Computed values

cadmium zinc telluride CdZnTe$_2$ (I-42d) | PBEsol | highest zone-center phonon frequency of the computed cell: 180.9 cm-1
CuHg$_3$Al$_8$ intermetallic (Pm-3m) | HSE06 | highest zone-center phonon frequency of the computed cell: 331.6 cm-1
magnesium cadmium selenide MgCd$_3$Se$_4$ (P-43m) | PBEsol | highest zone-center phonon frequency of the computed cell: 289.7 cm-1
CaFeOS (P21) | r2SCAN | highest zone-center phonon frequency of the computed cell: 585.6 cm-1